Simulation summary

Compound, Case, Theory, Shift of the vacuum level from the unmodified surface (against the potential deep in the slab) [eV]
previously adsorbate-free (001) face of monoclinic-phase WO3 in which 0.9 oxygen atoms per nm² have been exchanged for sulfur, simulation cell with a 1.08 nm² cross-section parallel to the surface, rev-vdW-DF2//r²SCAN+rVV10, -0.25